When ScCo₄Ga₈ (I4/mmm, No. 139) is calculated with r2SCAN with spin–orbit coupling, the anisotropy constant K is 0.22 MJ/m³ and the magnetic anisotropy energy (MAE) is 0.060 meV per magnetic atom.